Computed values

(001)-oriented LiNdGeO$_{4}$ surface (Pbcn) by r²SCAN (remark: 4f levels left out) → valence band maximum below the vacuum level 7.36 eV
(010)-oriented HgAu$_{2}$SnSe$_{3}$S surface (Cm) by r²SCAN+rVV10 → valence band maximum below the vacuum level 5.97 eV